Computed values

RuPoBr6 (space group P-1) was studied in r2SCAN+rVV10 (remark: the magnetic order is undecided), where its net magnetic moment equals 0.1 μB per atom.